DFT results

| Compound | Functional | Remark | Distance to the nearest Ta atom (at the easiest hop's saddle) [Å] | Height above the clean surface's outermost atom (at the easiest hop's saddle) [Å] | Bader charge (at the easiest hop's saddle) [e] | Magnitude of its Hirshfeld spin moment (at the easiest hop's saddle) [μB] |
|---|---|---|---|---|---|---|
| single W adatom on Ta(110) with 0.25 ML Zn substituted into the top layer | r2SCAN+rVV10 | the added element's arrangement is assumed | 2.38 | 1.62 | -0.46 | 0.57 |